Computed values

When monoclinic KSi8As3 (P21/m) is calculated with r2SCAN meta-GGA, the volume is 23.7 Å³/atom.
We ran r2SCAN meta-GGA on tetragonal AlW9 (P4/mmm) and found that its net magnetic moment μ is 0.00 μB/atom.